Calculated properties

Task: estimate the r2SCAN shifted to the HSE06 gap result for Li2RuH6 (Immm).
Answer: real part of the refractive index for E ∥ a at 589 nm 3.08, refractive index nb at 589 nm 2.32 and refractive index at 589 nm for light polarized along c 2.33

Task: estimate the r2SCAN shifted to the HSE06 gap result for CuZn2Ta2O8 (C2/c).
Answer: principal refractive index at 589 nm (28° from a) 2.03, refractive index nb at 589 nm 2.03 and principal refractive index at 589 nm (axis inclined 30° to c) 2.10